Formula, System, Functional, Remark, Result
pristine (100) surface of TiN, "reaction Mo(CO)6 → Mo(CO)5* + CO* at a full inhibitor layer of acetylacetone (enol) (bound by Hacac → C5H7O2* + ½ H2; 3.4 per nm²), at a gas pressure of 10 Pa, in a 1.78 nm² simulation cell", transition-state theory on optB88-vdW//r2SCAN+rVV10, not checked against measurements; with estimated vibrations, log10 of the reverse rate constant in s⁻¹ (250 °C) 11.8
a-HfO2 with an OH site density of 6.7 sites/nm², "HfCl4 adsorbed on a full inhibitor layer of benzotriazole (bound by benzotriazole + OH* → C6H4N3* + H2O; 4.2 per nm²), less one molecule per cell,, at a gas pressure of 10 Pa, in a 1.19 nm² simulation cell", transition-state theory on r2SCAN+rVV10, not checked against measurements; it binds more strongly between the inhibitors; one patch of a glass that a learned potential made; rates may be too high at low temperature; with estimated vibrations, "log10 of the equilibrium fractional coverage by the intact molecule, ignoring reactions (250 °C) -4.1"